First-principles data

Calculations on an O atom (in C5H13O2Si; bonded to C and Si; accepting an H bond from O; one of 2 alike) of the adsorbed product of the step O-H* + Si(nPr)(OMe)3 → O-Si(nPr)(OMe)2* + MeOH on amorphous SiO2 surface at a coverage of 4.1 OH per nm² (surface coverage 0.69 nm⁻²) with HSE06 ΔSCF on r2SCAN+rVV10 geometries (remark: its lab check passed, but had no case like this; one small patch, and a learned potential made the glass; the surface is metastable, as it has a lower form; the product may have lower forms) yield an O 1s binding energy (referenced to the vacuum level of the adsorbate-free surface, calibrated to one measured line) of 538.54 eV and an O 1s core-level shift with respect to the substrate line of 0.37 eV.
With r2SCAN+rVV10//rev-vdW-DF2, we obtain for the reaction IrO(EtCp)* → Ir(EtCp)* + O* on Ir(111) (remark: the same calculation in rev-vdW-DF2 missed its lab check) an ETS − EIS, with the adsorbed reactant as initial state of 0.46 eV.
Calculations on an O atom (bonded to 2 Ga; to 1 In and 3 Ga without the defect; 2.39 Å from the defect) at an O vacancy (charge 0; the missing O was bonded to 2 In and 2 Ga; nearest metals Ga at 1.7 Å, In at 1.8 Å, In at 2.4 Å, Ga at 2.5 Å and In at 3.3 Å) in amorphous InGaZnO4 of low density (5.53 g/cm³) with HSE06 on r2SCAN geometries (remark: such values missed their lab check; a learned potential made the glass) yield a C_Q (e²qQ/h) of ¹⁷O of 4.16 MHz.
With rev-vdW-DF2, we obtain for the bond-breaking step that turns adsorbed H2O into adsorbed OH plus hydrogen adatom on Al/Ni-terminated NiAl(110) (remark: not checked against measurements) an energy change of the surface reaction, each species adsorbed on its own of -0.48 eV.
Calculations on an isolated slab with 8 metal-atom layers built from bulk ferroelectric Pca21 ZrO2 in the (101) orientation (polar direction c, N-for-O substitution on the positive side and F-for-O on the negative side, each at 1 per 37 Å²) with r2SCAN+rVV10 (remark: not checked against measurements) yield a surface energy σ (mean of both faces, relative to the crystal and free HF and NH3 and H2O at 0 K) of 2.07 J/m2, an energy relative to the bulk monoclinic (P21/c) phase and free HF and NH3 and H2O at 0 K of 633.6 meV per cation, a bulk energy difference ΔE, parent phase minus monoclinic (P21/c) phase of 34.8 meV per cation, an energy change from the bare film (per pair of charges put on the faces, taking up HF and NH3 and giving off H2O, negative if favorable) of -0.338 eV, a ΔE_vac (P+ surface minus P− surface) of -0.92 eV and an ionisation energy minus that of the adsorbate-free film (taken from the bulk valence band edge, mean of both sides) of 0.16 eV.
Calculations on gaseous Lu(OH)3 (name: trihydroxolutetium) with CCSD(T)//ωB97X-D3(BJ) (remark: not checked against measurements) yield an IE_v of 10.74 eV, an adiabatic ionisation potential (AIP) of 10.00 eV, a vertical electron affinity EA_v of 0.17 eV, an EA_adiab of 0.47 eV and an anion vertical electron detachment energy (VEDE) of 0.69 eV.
Calculations on the gas-phase reaction GaEt → GaH + C2H4 with ωB97M(2)//PBE0-D3(BJ) (remark: the same calculation in ωB97M-V missed its lab check; the saddle lies below the separated products) yield an enthalpy of activation at 298 K (one step) of 98.9 kJ/mol.
Calculations on supported Rh_4 cluster on bare β-phase Si3N4(0001) (without surface reaction) with rev-vdW-DF2 (remark: the same calculation in r2SCAN+rVV10 missed its lab check; the surface is metastable, as it has a lower form) yield an energy of the heaped or upright form less the flat-lying form of 0.79 eV.
With rev-vdW-DF2, we obtain for the reaction Mo(CH2CHCHCH2)2* → Mo(CH2CHCHCH2)(CH2CHCHCH)* + H* on Mo(110) (remark: the barrier may be far too high, as the path may not begin at the reactant's lowest pose) a TS C···H distance (bond cleavage) of 1.58 angstrom, a ν_imag of the transition state (magnitude, slab frozen) of 1104 cm^-1, a Bader charge on the adsorbate in the transition state (net) of -1.98 e and a ΔZPE‡ (forward) of -0.11 eV.
Calculations on a Ga atom (bonded to 4 O at 1.83 to 1.90 Å) (the higher in coupling of 2 such) in amorphous indium gallium zinc oxide with an atomic ratio of In:Ga:Zn = 1:1:2 (quenched structure 5, no defects) with r2SCAN (remark: such values missed their lab check; a learned potential made the glass; the sign means little, as η is near 1) yield a ⁷¹Ga QCC (C_Q) of 11.0 MHz and a η (EFG) of 0.91.
Calculations on O3* → O2* + O* on Cp-precovered Ru(0001) (1.3 Cp/nm²) (cell cross-section 1.59 nm^2) with harmonic transition-state theory on optB88-vdW//rev-vdW-DF2 (remark: the same calculation in rev-vdW-DF2 missed its lab check on clean surfaces' barriers; an adsorbed state may be short-lived; it may split as it lands; no saddle, as the path falls straight to the products; may be too fast, as any rise to the separated fragments isn't counted; a reactant or product has no intact minimum; further bonds break past the saddle) yield a lg(k_rev/s⁻¹) at 300 °C, site-normalised, unit coverages of -14.8.
Calculations on interstitial Co (Co_i) diffusion in niobium mononitride [P-6m2, hexagonal] with RPBE on r2SCAN geometries (remark: not checked against measurements) yield a 3D migration barrier of 3.43 eV and a solution energy at the highest saddle point, relative to bulk Co of 9.16 eV.
Calculations on acetylacetone (enol) adsorbed on bare Cu(111) (0.88 nm² cell) with r2SCAN+rVV10 yield a μ_cell(after adsorption) − μ_cell(before adsorption), positive for the positive end outward of 0.58 e Å, a work function change ΔΦ on adsorption of -1.18 eV, a ΔZPE for adsorption of -0.01 eV and a harmonic adsorption entropy at 250 °C and 1 bar of -159 J/(mol K).
Calculations on the reaction Si2H6(g) → SiH3* + SiH3* (dissociative adsorption; the two halves go to the two atoms of one dimer) at whichever two nearby dimer atoms give the lowest path (bare Ge and bare Ge) on clean germanium (001) surface with a 2×1 reconstruction (periodic surface cell, 2.56 nm²) with rev-vdW-DF2//r2SCAN+rVV10 (remark: not checked against measurements) yield an adsorption energy before reaction, E(adsorbed) − E(separated) of -0.44 eV and a reaction energy relative to the separated reactants of -1.60 eV.
With r2SCAN+rVV10, we obtain for pyrrole adsorbed on TiN(111), with a full layer of NH in the places of the next N (not dissociated, surface concentration 1.08E14 cm-2) (remark: not checked against measurements; an idealized termination) an Ead (negative values indicate attraction to the surface) of -0.47 eV.
Calculations on the ligand transfer F* + Zn(C2H5)2 → C2H5* + ZnF(C2H5), which hands C2H5 to a top Hf atom (originally bonded to 5 F and 3 O) on fluorinated (-111) facet of m-HfO2 carrying 18.3 F per square nanometre (1.31 nm^2 surface supercell) with r2SCAN+rVV10 (remark: the starting site has a lower form; the surface is metastable, as it has a lower form) yield a carbon-hafnium distance in the transition-state geometry, for the bond that forms of 2.45 angstrom, a zinc-fluorine distance in the transition-state geometry, for the bond that forms of 2.50 angstrom, a r(Zn-C) at the TS, bond broken of 2.09 angstrom, a F-Hf interatomic distance at the saddle point, shorter of two bonds the reaction breaks of 1.96 angstrom, a F-Hf interatomic distance at the saddle point, longer of two bonds the reaction breaks of 3.20 angstrom and a lower bound on the magnitude of the transition-state imaginary frequency of 110 cm^-1.
With r2SCAN+rVV10, we obtain for ZrO2 in the orthorhombic Pbcn structure with 37.5% Sn substitution on the cation sublattice (σ = 0, single SQS configuration, Zr20Sn12O64) a volume per cation of 36.34 Å^3.
With optB88-vdW//rev-vdW-DF2, we obtain for the reaction cyclo[CH2CH2CH2CH2CHCH]* → cyclo[CH2CH2CH2CHCHCH]* + H* on Al-terminated RuAl(100) (remark: the same calculation in rev-vdW-DF2 missed its lab check) an ETS − EIS, with the adsorbed reactant as initial state of 0.77 eV and an ETS relative to the gas-phase reactant of -0.19 eV.
Calculations on the reaction Ru(EtCp)2 → C14H17Ru* + H* (by C-H scission, and then H2O leaves to the gas; Ru(EtCp)2 = bis(ethylcyclopentadienyl)ruthenium) at a full inhibitor layer of acetylacetone (enol) (bound by Hacac + OH* → C5H7O2* + H2O; 2.8 per nm²) on Cu2O(100) model of the Cu native oxide, with 5.6 bridging OH sites per nm² (simulation cell cross-section 1.43 nm²) with HSE06-D3(BJ)//r2SCAN+rVV10 (remark: not checked against measurements) yield a transition-state energy referenced to the reactants at infinite separation of 2.22 eV, an activation energy from the adsorbed state of 2.91 eV, a change in transition-state energy on inhibition, inhibited minus uninhibited, most favourable site on each surface of 1.78 eV, a reaction energy to the adsorbed products, relative to the separated reactants of 1.70 eV and an energy of the separated products relative to the separated reactants of 3.35 eV.
With RPBE-D3//r2SCAN+rVV10, we obtain for SiHMe3 adsorbed on Si(100)-(2×1), with one F on each dimer atom (coverage 0.85 per nm², intact) (remark: not checked against measurements; at best metastable, as a reacted form is lower in r2SCAN+rVV10) an Ead (negative values indicate attraction to the surface) of -0.34 eV.
With LDA, we obtain for Sn-alloyed polar Pca2₁ HfO2 with Sn on 18.8% of cation sites (unstressed, one Hf26Sn6O64 SQS, uniform polarization inversion, SA-type oxygen displacement across the cation planes, Pbcm structure on the path) (remark: not checked against measurements) a polarization reversal barrier of 158.2 meV per formula unit, an energy difference between the reversed and initial states at fixed dopant positions of 1.0 meV per formula unit and a half the switched polarization along c of 71.6 μC/cm2.
With r2SCAN on HSE06 geometries, we obtain for the Cu_Zn-Va_Zn complex in wurtzite zinc(II) oxide (charge +1, spin 2, about C1 symmetry, nucleus: O with 1 Cu at 1.94 Å and 3 Zn at 1.94 to 2.01 Å, 1.94 Å from the atom with the most spin) (remark: the ground state is unsure; sensitive to the k-mesh; in a test radical the isotropic part was over 25% off the all-electron value) a ¹⁷O Fermi contact term of -4.83 MHz and an anisotropic ¹⁷O hyperfine coupling constant b (A∥ = a + 2b) of 1.98 MHz.
With RPBE, we obtain for a Zn_Co center in cobalt [Fm-3m, cubic] (remark: this method missed its lab check) an elastic dipole P, with Pij = P δij (positive for expansion of the host) of 2.9 eV.
Calculations on an O vacancy holding one H in amorphous In-Zn oxide (In:Zn = 1:2) (charge -1, with H bonded to Zn at 1.63 Å, In at 1.84 Å, and 2.54 Å from the nearest O) with r2SCAN (remark: a learned potential made the glass; this method's wavenumbers just missed their lab check) yield a highest harmonic vibrational frequency of H of 1693 cm^-1 and a Bader net charge on hydrogen of -0.43 e.